Calculated properties

We ran PBEsol (partly with r2SCAN force constants) + T-matrix and Boltzmann transport on a lead substitutional on silicon (PbSi) in zinc-blende GeSi (modeled as ordered, uncharged defects at 1E20/cm³) (remark: the same calculation in r2SCAN missed its lab check; the real, disordered material conducts heat much less well) and found that its mean phonon scattering rate at 0.5 THz due solely to defect-induced IFC changes is 0.0035 ns⁻¹, its mean phonon scattering rate at 1 THz due solely to defect-induced IFC changes is 0.062 ns⁻¹, its mean phonon scattering rate at 1.5 THz due solely to defect-induced IFC changes is 0.50 ns⁻¹, its mean phonon scattering rate at 2 THz due solely to defect-induced IFC changes is 16 ns⁻¹, its mean phonon scattering rate at 3 THz due solely to defect-induced IFC changes is 42 ns⁻¹ and its mean phonon scattering rate at 4 THz due solely to defect-induced IFC changes is 33 ns⁻¹.

When a magnesium substitutional on carbon (MgC) in 4H-SiC (4H phase, k site of the C sublattice, net charge +4, off-center relaxation of Mg to a vacancy–interstitial-type geometry, N$_{def}$ = 1 x 10^20 cm^-3, no phonon scattering by free electrons or holes) is calculated with PBEsol (partly with r2SCAN force constants) + T-matrix and Boltzmann transport (remark: the same calculation in r2SCAN missed its lab check on dopants that give free carriers; the defect's scattering is probably a little low; from a small supercell, whose images affect the defect strongly; rough, as an atom is too loosely held to be harmonic), the mean phonon scattering rate at 2 THz due solely to defect-induced IFC changes is 4.2 ns⁻¹, the mean phonon scattering rate at 3 THz due solely to defect-induced IFC changes is 22 ns⁻¹, the mean phonon scattering rate at 4 THz due solely to defect-induced IFC changes is 15 ns⁻¹, the mean phonon scattering rate at 6 THz due solely to defect-induced IFC changes is 140 ns⁻¹, the mean phonon scattering rate at 8 THz due solely to defect-induced IFC changes is 180 ns⁻¹ and the mean phonon scattering rate at 12 THz due solely to defect-induced IFC changes is 220 ns⁻¹.

We ran r2SCAN + T-matrix and Boltzmann transport on iron at an interstitial site (Fe$_{\mathrm{i}}$) in diamond (C) (net charge -1, 1 unpaired e⁻, 1E20 defects/cc, free-carrier scattering omitted) (remark: this method missed its lab check on dopants that give free carriers; leaves out scattering by the defect's spin or reorientation; rough, as its spin state depends on the k-points) and found that its mean phonon scattering rate at 4 THz due solely to defect-induced IFC changes is 41 ns⁻¹, its mean phonon scattering rate at 6 THz due solely to defect-induced IFC changes is 590 ns⁻¹, its mean phonon scattering rate at 8 THz due solely to defect-induced IFC changes is 140 ns⁻¹, its mean phonon scattering rate at 12 THz due solely to defect-induced IFC changes is 150 ns⁻¹, its mean phonon scattering rate at 16 THz due solely to defect-induced IFC changes is 260 ns⁻¹ and its mean phonon scattering rate at 24 THz due solely to defect-induced IFC changes is 210 ns⁻¹.

When a tin substitutional on gallium (SnGa) in beta-Ga$_2$O$_3$ (space group C2/m) (octahedrally coordinated Ga site, q = +1, defect density 1e20 cm⁻³, without phonon-carrier scattering) is calculated with PBEsol (partly with r2SCAN force constants) + T-matrix and Boltzmann transport (remark: the same calculation in r2SCAN missed its lab check on dopants that give free carriers; the defect's scattering is probably a little low; the longest shear waves are probably too slow), the mean phonon scattering rate at 1 THz due solely to defect-induced IFC changes is 0.050 ns⁻¹.

When Pt on Sn's site in rutile SnO2 (space group P42/mnm) (neutral, 1e20 defects/cm³) is calculated with PBEsol (partly with r2SCAN force constants) + T-matrix and Boltzmann transport (remark: the same calculation in r2SCAN missed its lab check), the mean phonon scattering rate at 1.5 THz due solely to defect-induced IFC changes is 0.37 ns⁻¹, the mean phonon scattering rate at 2 THz due solely to defect-induced IFC changes is 1.3 ns⁻¹, the mean phonon scattering rate at 3 THz due solely to defect-induced IFC changes is 18 ns⁻¹, the mean phonon scattering rate at 4 THz due solely to defect-induced IFC changes is 41 ns⁻¹, the mean phonon scattering rate at 6 THz due solely to defect-induced IFC changes is 48 ns⁻¹ and the mean phonon scattering rate at 8 THz due solely to defect-induced IFC changes is 58 ns⁻¹.

We ran r2SCAN + T-matrix and Boltzmann transport on a lanthanum substitutional on hafnium (LaHf) in monoclinic HfO$_2$ (space group P2$_1$/c) ([defect] = 1×10²⁰ cm⁻³, q = -1, ignoring scattering from mobile carriers) (remark: this method missed its lab check on dopants that give free carriers; the defect's scattering is probably a little low; the host's anharmonic force constants fit less well than usual) and found that its mean phonon scattering rate at 1.5 THz due solely to defect-induced IFC changes is 5.1 ns⁻¹, its mean phonon scattering rate at 2 THz due solely to defect-induced IFC changes is 23 ns⁻¹, its mean phonon scattering rate at 3 THz due solely to defect-induced IFC changes is 64 ns⁻¹, its mean phonon scattering rate at 4 THz due solely to defect-induced IFC changes is 63 ns⁻¹, its mean phonon scattering rate at 6 THz due solely to defect-induced IFC changes is 72 ns⁻¹ and its mean phonon scattering rate at 8 THz due solely to defect-induced IFC changes is 100 ns⁻¹.

We ran HSE06 (partly with r2SCAN force constants) + T-matrix and Boltzmann transport on interstitial Cu in α-Al2O3 (space group R-3c) (charge +1, no free-carrier scattering, 1e20 defects/cm³) (remark: the same calculation in r2SCAN missed its lab check on dopants that give free carriers; the defect's scattering is probably a little low) and found that its mean phonon scattering rate at 2 THz due solely to defect-induced IFC changes is 0.80 ns⁻¹, its mean phonon scattering rate at 3 THz due solely to defect-induced IFC changes is 4.5 ns⁻¹, its mean phonon scattering rate at 4 THz due solely to defect-induced IFC changes is 18 ns⁻¹, its mean phonon scattering rate at 6 THz due solely to defect-induced IFC changes is 150 ns⁻¹, its mean phonon scattering rate at 8 THz due solely to defect-induced IFC changes is 140 ns⁻¹ and its mean phonon scattering rate at 12 THz due solely to defect-induced IFC changes is 160 ns⁻¹.

When an yttrium substitutional on silicon (YSi) in beta-Si$_3$N$_4$ ([defect] = 1×10²⁰ cm⁻³, q = -1, ignoring scattering from mobile carriers) is calculated with HSE06 (partly with r2SCAN force constants) + T-matrix and Boltzmann transport (remark: the same calculation in r2SCAN missed its lab check on dopants that give free carriers; the defect's scattering is probably a little low; this method makes the pure crystal's conductivity far too high), the mean phonon scattering rate at 2 THz due solely to defect-induced IFC changes is 3.8 ns⁻¹, the mean phonon scattering rate at 3 THz due solely to defect-induced IFC changes is 55 ns⁻¹, the mean phonon scattering rate at 4 THz due solely to defect-induced IFC changes is 210 ns⁻¹, the mean phonon scattering rate at 6 THz due solely to defect-induced IFC changes is 260 ns⁻¹, the mean phonon scattering rate at 8 THz due solely to defect-induced IFC changes is 190 ns⁻¹ and the mean phonon scattering rate at 12 THz due solely to defect-induced IFC changes is 140 ns⁻¹.

When an antimony substitutional on aluminum (SbAl) in w-AlN (neutral, defect concentration 1 × 10²⁰ cm⁻³) is calculated with HSE06 (partly with r2SCAN force constants) + T-matrix and Boltzmann transport (remark: the same calculation in r2SCAN missed its lab check), the mean phonon scattering rate at 2 THz due solely to defect-induced IFC changes is 3.2 ns⁻¹, the mean phonon scattering rate at 3 THz due solely to defect-induced IFC changes is 36 ns⁻¹, the mean phonon scattering rate at 4 THz due solely to defect-induced IFC changes is 300 ns⁻¹, the mean phonon scattering rate at 6 THz due solely to defect-induced IFC changes is 99 ns⁻¹, the mean phonon scattering rate at 8 THz due solely to defect-induced IFC changes is 100 ns⁻¹ and the mean phonon scattering rate at 12 THz due solely to defect-induced IFC changes is 83 ns⁻¹.

When a silicon substitutional on nitrogen (SiN) in wurtzite GaN ([defect] = 1×10²⁰ cm⁻³, q = -1, ignoring scattering from mobile carriers) is calculated with PBEsol (partly with r2SCAN force constants) + T-matrix and Boltzmann transport (remark: the same calculation in r2SCAN missed its lab check on dopants that give free carriers; the defect's scattering is probably a little low; the change in the bonds probably reaches beyond the atoms calculated), the mean phonon scattering rate at 1 THz due solely to defect-induced IFC changes is 0.11 ns⁻¹, the mean phonon scattering rate at 1.5 THz due solely to defect-induced IFC changes is 0.61 ns⁻¹, the mean phonon scattering rate at 2 THz due solely to defect-induced IFC changes is 2.3 ns⁻¹, the mean phonon scattering rate at 3 THz due solely to defect-induced IFC changes is 24 ns⁻¹, the mean phonon scattering rate at 4 THz due solely to defect-induced IFC changes is 110 ns⁻¹ and the mean phonon scattering rate at 6 THz due solely to defect-induced IFC changes is 70 ns⁻¹.

When lithium at an interstitial site (Li$_{\mathrm{i}}$) in c-BP ([defect] = 1×10²⁰ cm⁻³, q = +1, ignoring scattering from mobile carriers) is calculated with r2SCAN + T-matrix and Boltzmann transport (remark: this method missed its lab check on dopants that give free carriers), the mean phonon scattering rate at 1.5 THz due solely to defect-induced IFC changes is 0.0060 ns⁻¹, the mean phonon scattering rate at 2 THz due solely to defect-induced IFC changes is 0.019 ns⁻¹, the mean phonon scattering rate at 3 THz due solely to defect-induced IFC changes is 0.11 ns⁻¹, the mean phonon scattering rate at 4 THz due solely to defect-induced IFC changes is 0.37 ns⁻¹, the mean phonon scattering rate at 6 THz due solely to defect-induced IFC changes is 3.2 ns⁻¹ and the mean phonon scattering rate at 8 THz due solely to defect-induced IFC changes is 25 ns⁻¹.

When a phosphorus substitutional on oxygen (PO) in wurtzite BeO ([defect] = 1×10²⁰ cm⁻³, q = -1, ignoring scattering from mobile carriers) is calculated with HSE06 (partly with r2SCAN force constants) + T-matrix and Boltzmann transport (remark: the same calculation in r2SCAN missed its lab check on dopants that give free carriers; the defect's scattering is probably a little low; the change in the bonds probably reaches beyond the atoms calculated), the mean phonon scattering rate at 3 THz due solely to defect-induced IFC changes is 0.66 ns⁻¹, the mean phonon scattering rate at 4 THz due solely to defect-induced IFC changes is 2.4 ns⁻¹, the mean phonon scattering rate at 6 THz due solely to defect-induced IFC changes is 17 ns⁻¹, the mean phonon scattering rate at 8 THz due solely to defect-induced IFC changes is 87 ns⁻¹, the mean phonon scattering rate at 12 THz due solely to defect-induced IFC changes is 120 ns⁻¹ and the mean phonon scattering rate at 16 THz due solely to defect-induced IFC changes is 98 ns⁻¹.

We ran PBEsol (partly with r2SCAN force constants) + T-matrix and Boltzmann transport on a fluorine substitutional on phosphorus (FP) in zinc-blende GaP (neutral, off-site F, vacancy–interstitial-like, defect concentration 1×10²⁰ cm⁻³) (remark: the same calculation in r2SCAN missed its lab check; rough, as an atom is too loosely held to be harmonic) and found that its mean phonon scattering rate at 0.5 THz due solely to defect-induced IFC changes is 0.056 ns⁻¹, its mean phonon scattering rate at 1 THz due solely to defect-induced IFC changes is 1.2 ns⁻¹, its mean phonon scattering rate at 1.5 THz due solely to defect-induced IFC changes is 13 ns⁻¹, its mean phonon scattering rate at 2 THz due solely to defect-induced IFC changes is 110 ns⁻¹ and its mean phonon scattering rate at 3 THz due solely to defect-induced IFC changes is 73 ns⁻¹.

We ran PBEsol (partly with r2SCAN force constants) + T-matrix and Boltzmann transport on an arsenic substitutional on oxygen (AsO) in bixbyite In$_2$O$_3$ (1×10²⁰ cm⁻³ defects in the +1 charge state, As displaced from the lattice site on relaxation, without phonon–carrier scattering) (remark: the same calculation in r2SCAN missed its lab check on dopants that give free carriers; the defect's scattering is probably a little low) and found that its mean phonon scattering rate at 0.5 THz due solely to defect-induced IFC changes is 0.18 ns⁻¹, its mean phonon scattering rate at 1 THz due solely to defect-induced IFC changes is 3.3 ns⁻¹, its mean phonon scattering rate at 1.5 THz due solely to defect-induced IFC changes is 24 ns⁻¹, its mean phonon scattering rate at 2 THz due solely to defect-induced IFC changes is 97 ns⁻¹, its mean phonon scattering rate at 3 THz due solely to defect-induced IFC changes is 110 ns⁻¹ and its mean phonon scattering rate at 4 THz due solely to defect-induced IFC changes is 92 ns⁻¹.

We ran r2SCAN + T-matrix and Boltzmann transport on magnesium at an interstitial site (Mg$_{\mathrm{i}}$) in B3 AlAs ([defect] = 1×10²⁰ cm⁻³, q = +2, ignoring scattering from mobile carriers) (remark: this method missed its lab check on dopants that give free carriers; the defect's scattering is probably a little low) and found that its mean phonon scattering rate at 0.5 THz due solely to defect-induced IFC changes is 0.0052 ns⁻¹, its mean phonon scattering rate at 1 THz due solely to defect-induced IFC changes is 0.11 ns⁻¹, its mean phonon scattering rate at 1.5 THz due solely to defect-induced IFC changes is 0.79 ns⁻¹, its mean phonon scattering rate at 2 THz due solely to defect-induced IFC changes is 4.0 ns⁻¹, its mean phonon scattering rate at 3 THz due solely to defect-induced IFC changes is 52 ns⁻¹ and its mean phonon scattering rate at 4 THz due solely to defect-induced IFC changes is 97 ns⁻¹.

We ran r2SCAN + T-matrix and Boltzmann transport on an aluminum substitutional on zinc (AlZn) in rhombohedral ZnInGaO$_4$ (space group R3m) (ordered structure, +1 charge state, defect concentration 1×10²⁰ cm⁻³, electron-phonon scattering neglected) (remark: this method missed its lab check on dopants that give free carriers; the defect's scattering is probably a little low; the real, disordered material conducts heat much less well) and found that its mean phonon scattering rate at 0.5 THz due solely to defect-induced IFC changes is 0.0082 ns⁻¹, its mean phonon scattering rate at 1 THz due solely to defect-induced IFC changes is 0.12 ns⁻¹, its mean phonon scattering rate at 1.5 THz due solely to defect-induced IFC changes is 0.72 ns⁻¹, its mean phonon scattering rate at 2 THz due solely to defect-induced IFC changes is 2.7 ns⁻¹, its mean phonon scattering rate at 3 THz due solely to defect-induced IFC changes is 17 ns⁻¹ and its mean phonon scattering rate at 4 THz due solely to defect-induced IFC changes is 27 ns⁻¹.